DFT results

Within r²SCAN+rVV10, a top La atom (originally bonded to 9 F) carrying 1 OCH3 (the surface has 1 F fewer) on LaF3(0001) (1.33 nm² cell) is found to have a Bader charge q of the lanthanum atom of 2.38 e, a total ligand charge from Bader analysis of -0.72 e, an outward displacement of the La atom of 0.00 Å, a shortest bond distance from the La atom to the surface of 2.41 Å and a number of remaining La–surface bonds of 8. A top La atom (originally bonded to 8 Cl) carrying 1 hfac (the surface has 1 Cl fewer) on LaCl₃ surface with (101̄0) orientation (1.96 nm² slab cell) was studied in r²SCAN+rVV10, where its Bader charge q of the lanthanum atom equals 2.18 e, its total ligand charge from Bader analysis equals -0.76 e, its outward displacement of the La atom equals 0.05 Å, its shortest bond distance from the La atom to the surface equals 2.90 Å and its number of remaining La–surface bonds equals 7.